## NbRh (space group P4/mmm)
r2SCAN results
remark: without LO-TO splitting
top zone-centre optical mode: 219 cm-1